1. MoPt2Zn (space group P4/mmm): vdW-DF-cx lowest zone-center optical phonon frequency (negative if imaginary) 96.44 cm-1